Computed values

monoclinic HfO2 (space group P2_1/c), substitutional indium on the hafnium site neighboring the oxygen vacancy, charge +2, spin 1/2, on the O site with 3 Hf at a mean 2.08 Å, about C1 symmetry, nucleus: Hf with 7 O at 2.06 to 2.24 Å, 3.38 Å from the atom with the most spin; DD-PBE0 on HSE06 geometries (remark: the isotropic part lacks core polarization); ¹⁷⁷Hf isotropic hyperfine parameter a_iso -2.67 MHz; axial part (A∥ − A_iso)/2 of the ¹⁷⁷Hf hyperfine tensor -0.11 MHz